DFT results

Compound  Space group  Theory  Energy relative to the most stable decomposition products [meV per atom]
Ca7Sc2O10  P-1, #2  r²SCAN  40